Simulation summary

crystal	case	functional	remark	result
gaseous CoF(CO)3	name: tricarbonylfluorocobalt	CCSD(T)//ωB97X-D3(BJ)	not checked against measurements; spin-contaminated	anion VDE 2.26 eV
gaseous GaMe3(thf)	name: trimethyl(tetrahydrofuran)gallium	B2GP-PLYP-D3(BJ)//ωB97X-D3(BJ)	not checked against measurements; the ion is at best metastable	vertical detachment energy of the anion (weakly bound fragments) 0.81 eV